Nb₂Hf₂GeSi (P4mm, No. 99), in the Nb₂Ti₂GeSi lattice by r2SCAN -> lowest optical phonon at the zone centre (negative if imaginary) 112.6 cm⁻¹
baddeleyite TiO₂ by PBEsol -> lowest optical phonon at the zone centre (negative if imaginary) 137.4 cm⁻¹, mean lattice thermal conductivity at 300 K 10.61 W/(m K), mean lattice thermal conductivity at 300 K with a single isotope of each element 10.67 W/(m K); vs experimental value: TiO2 (phase not stated): thermal conductivity 9 W/(m K) (approximate value)
K2AcLaSe4 (P2/m) by PBEsol -> lowest optical phonon at the zone centre (negative if imaginary) 50.31 cm⁻¹, mean electronic relative permittivity 5.264, long-wavelength refractive index (mean over directions) 2.294
moissanite-6H (SiC), -1% (101̄0) biaxial strain by r2SCAN -> lowest optical phonon at the zone centre (negative if imaginary) 146.6 cm⁻¹, mean electronic relative permittivity 6.568, long-wavelength refractive index (mean over directions) 2.563; vs experimental value: unstrained SiC (6H, P63mc): electronic permittivity 6.7 (300 K), refractive index 2.7
ZrAgGe₂ (P4/nmm, No. 129) by HSE06 -> lowest optical phonon at the zone centre (negative if imaginary) 77.22 cm⁻¹
ScAgAu (I4mm, No. 107) by HSE06 -> lowest optical phonon at the zone centre (negative if imaginary) 110.9 cm⁻¹
ordered Si₀.₁Ge₀.₉ (I4̄m2, No. 119) by Tersoff (force field) -> lowest optical phonon at the zone centre (negative if imaginary) 81.54 cm⁻¹
Ta2W (C2/m) by PBEsol -> lowest optical phonon at the zone centre (negative if imaginary) 119.0 cm⁻¹
LiZrNO (Pmmn, No. 59) by SevenNet-l3i5 (machine-learned potential) -> lowest optical phonon at the zone centre (negative if imaginary) 85.90 cm⁻¹
Mg₃BN₃ (P4/mmm, No. 123), uniaxially strained by +2% along [001], zero transverse strain by PET-OMAD-S (machine-learned potential) -> lowest optical phonon at the zone centre (negative if imaginary) 164.9 cm⁻¹
BaB₂C₂ (I4/mcm, No. 140) by PBEsol -> lowest optical phonon at the zone centre (negative if imaginary) 77.13 cm⁻¹
Pb₃SnSe₃Te (R3m, No. 160), -1% (0001) biaxial strain by r2SCAN -> lowest optical phonon at the zone centre (negative if imaginary) 25.92 cm⁻¹
Ca₂Cu₃Si (R3̄m, No. 166) by PBEsol -> lowest optical phonon at the zone centre (negative if imaginary) 120.0 cm⁻¹, resistivity from phonons at 300 K (in the basal plane) 22.02 μΩ cm, resistivity from phonons at 300 K (along c) 14.59 μΩ cm, electron-phonon coupling constant λ 0.372, electrons' mean free path at 300 K 7.529 nm
MnCo₂Pd (P4mm, No. 99), at 6 GPa by r2SCAN -> lowest optical phonon at the zone centre (negative if imaginary) 125.4 cm⁻¹
Ca₄Nb₂S₉ (P6₃/m, No. 176) by MACE-MPA-0 (machine-learned potential) -> lowest optical phonon at the zone centre (negative if imaginary) -114.8 cm⁻¹
Rb₂Cu₂HfS₄ (C222, No. 21), uniaxially strained by +3% along [001], zero transverse strain by PET-MAD-S 1.6 (machine-learned potential) -> lowest optical phonon at the zone centre (negative if imaginary) 47.46 cm⁻¹
ScFeGa₅ (P4/mmm, No. 123) by PET-OMat-S (machine-learned potential) -> lowest optical phonon at the zone centre (negative if imaginary) 90.90 cm⁻¹
B20 CoSi (P2₁3, No. 198), ε_[111] = -1.5%, uniaxial by PBEsol -> lowest optical phonon at the zone centre (negative if imaginary) 203.9 cm⁻¹
TiTaHfRu₃ (P3m1, No. 156) by PET-MAD-S 1.6 (machine-learned potential) -> lowest optical phonon at the zone centre (negative if imaginary) 131.0 cm⁻¹
K₂AuH₅ (I4mm, No. 107) by PBEsol -> lowest optical phonon at the zone centre (negative if imaginary) 87.73 cm⁻¹, mean electronic relative permittivity 3.505, long-wavelength refractive index (mean over directions) 1.872
Zr₆AuGa (Pm3̄, No. 200) by PBEsol -> lowest optical phonon at the zone centre (negative if imaginary) 101.1 cm⁻¹, electron-phonon coupling constant λ 0.591, electrons' mean free path at 300 K 5.037 nm
PtTeI2 (P21/m) by rVV10 -> lowest optical phonon at the zone centre (negative if imaginary) 36.63 cm⁻¹
BaAu₂ (P6/mmm, No. 191) by r2SCAN -> lowest optical phonon at the zone centre (negative if imaginary) 44.31 cm⁻¹
ordered Cd₀.₅Zn₀.₅Se (Cm, No. 8) by PET-OMAD-S (machine-learned potential) -> lowest optical phonon at the zone centre (negative if imaginary) 36.94 cm⁻¹
HfPtNiGa (P6̄m2, No. 187) by PET-OMat-S (machine-learned potential) -> lowest optical phonon at the zone centre (negative if imaginary) 73.50 cm⁻¹
SrPb₃S₄ (R3̄m, No. 166), ε_[11̄00] = -1%, uniaxial by PBEsol -> lowest optical phonon at the zone centre (negative if imaginary) 37.35 cm⁻¹
Pd₉CdIn₂ (P3̄m1, No. 164) by HSE06 -> lowest optical phonon at the zone centre (negative if imaginary) 65.22 cm⁻¹
Ti₂Li (I4/mmm, No. 139) by r2SCAN -> lowest optical phonon at the zone centre (negative if imaginary) 143.3 cm⁻¹
Mg₄VSbAs₆ (Cm, No. 8) by r2SCAN -> lowest optical phonon at the zone centre (negative if imaginary) 45.43 cm⁻¹
NaY₂AgSe₄ (P2/m, No. 10) by r2SCAN -> lowest optical phonon at the zone centre (negative if imaginary) 26.98 cm⁻¹, mean electronic relative permittivity 6.491, long-wavelength refractive index (mean over directions) 2.548
TaW₂C₂ (Immm, No. 71) by SevenNet-l3i5 (machine-learned potential) -> lowest optical phonon at the zone centre (negative if imaginary) 89.26 cm⁻¹
TaNi₆In (P4/mmm, No. 123) by MACE-MPA-0 (machine-learned potential) -> lowest optical phonon at the zone centre (negative if imaginary) 103.8 cm⁻¹